1. Zn2SiO4-III (Pnma), +1% biaxial strain in the (010) plane: r2SCAN+D3(BJ)-ATM mean electronic relative permittivity 2.987, long-wavelength refractive index (mean over directions) 1.728 [experiment: unstrained Zn2SiO4 (willemite, R-3): refractive index = 1.691 (at 589 nm)]
2. Ba2AgAs (R-3m): GGA-PBEsol (remark: doubtful) mean electronic relative permittivity 11.76, mean lattice thermal conductivity at 300 K 0.952 W/(m K), lattice thermal conductivity across the c axis at 300 K 1.024 W/(m K), lattice thermal conductivity along the c axis at 300 K 0.807 W/(m K), mean lattice thermal conductivity at 300 K with a single isotope of each element 0.953 W/(m K), long-wavelength refractive index (mean over directions) 3.429
3. NaCu3SSe (P3m1): GGA-PBEsol (remark: doubtful) mean electronic relative permittivity 7.694, long-wavelength refractive index (mean over directions) 2.774
4. Bi₂ScNaO₆ (R3): r2SCAN meta-GGA (remark: doubtful) mean electronic relative permittivity 5.853, long-wavelength refractive index (mean over directions) 2.419
5. ordered Sr₀.₇₅Ca₀.₂₅Se (Cmmm): GGA-PBEsol mean electronic relative permittivity 5.512, long-wavelength refractive index (mean over directions) 2.348
6. Ba2SeS2 (Cmc21): r2SCAN meta-GGA mean electronic relative permittivity 5.844, long-wavelength refractive index (mean over directions) 2.417
7. SnCaN₂ (I4̄2d): AK13 mean electronic relative permittivity 5.354, long-wavelength refractive index (mean over directions) 2.314
8. Sr4N2HI (R-3m), on the lattice of Ba4N2HI: HLE16 mean electronic relative permittivity 4.178, long-wavelength refractive index (mean over directions) 2.044, birefringence (extraordinary less ordinary index) -0.123
9. Ta₂SrBa₃S₉ (P3̄m1): GGA-PBEsol (remark: doubtful) mean electronic relative permittivity 8.769, long-wavelength refractive index (mean over directions) 2.961
10. Sr2CaSbCl3 (P4/mmm): GGA-PBEsol mean electronic relative permittivity 4.555, long-wavelength refractive index (mean over directions) 2.134
11. Zn3In2Se6 (R3): N12 (remark: doubtful) mean electronic relative permittivity 7.569, long-wavelength refractive index (mean over directions) 2.751
12. In₂Tl₂Rb₃CsTe₄ (Pm): r2SCAN meta-GGA mean electronic relative permittivity 6.298, long-wavelength refractive index (mean over directions) 2.510
13. YSbS₃ (P2₁/m): AK13 mean electronic relative permittivity 7.849, long-wavelength refractive index (mean over directions) 2.802
14. AlCuS₂ (P4₂/m): GGA-PBEsol mean electronic relative permittivity 4.846, long-wavelength refractive index (mean over directions) 2.201, birefringence (extraordinary less ordinary index) 0.127 [experiment: AlCuS2 (chalcopyrite, I-42d): refractive index = 2.4]
15. Sc₃Se₂SF₃ (R32): GGA-PBEsol (remark: doubtful) mean electronic relative permittivity 9.047, long-wavelength refractive index (mean over directions) 3.008
16. CdZnSSe (Pmc2₁): GGA-PBEsol (remark: doubtful) mean electronic relative permittivity 6.796, long-wavelength refractive index (mean over directions) 2.607